Task: estimate the r²SCAN result for zirconium impurity at the CSL Σ7 (21$\bar{3}$0)[0001] symmetric tilt boundary in close-packed hexagonal ruthenium (segregation site: most open Ru, boundary area per solute atom = 0.61 nm²) (remark: this method missed its lab check).
Answer: solute segregation energy, referenced to a substitutional site in bulk Ru (negative values favour segregation) -2.17 eV

Task: estimate the r²SCAN result for molybdenum at the coincidence interface joining Ru(0001) to β-Si$_{3}$N$_{4}$(0001) (substitution at the most open Ru site, coverage one solute per 1.58 nm², 25 and 3 surface cells matched, relative rotation 30°, Si$_{3}$N$_{4}$ strained 2.6% and 2.6%) (remark: not checked against measurements; an idealized interface, with no sites tried inside the Si3N4).
Answer: solute segregation energy, referenced to a substitutional site in bulk Ru (negative values favour segregation) -0.22 eV

Task: estimate the r²SCAN result for molybdenum segregated at the Ru(0001)∥Si-terminated 3C-SiC(111) coincidence interface (substitution at the most open Ru site, coverage one solute per 0.76 nm², 4 and 3 surface cells matched, relative rotation 30°, SiC strained 1.4% and 1.4%) (remark: not checked against measurements; an idealized interface, with no sites tried inside the SiC).
Answer: solute segregation energy, referenced to a substitutional site in bulk Ru (negative values favour segregation) -0.43 eV

Q: What does r²SCAN give for Co at the coincidence interface of Ru(0001) with bcc Ta(110) (substituting on the most open Ru site, one solute atom per 0.76 nm², matched at 6:5 surface cells, rotated by 19.5°, Ta strained by 0.2% and -1.8%) (remark: not checked against measurements; an idealized interface, with no sites tried inside the Ta)?
A: The solute segregation energy, referenced to a substitutional site in bulk Ru (negative values favour segregation) is -0.29 eV.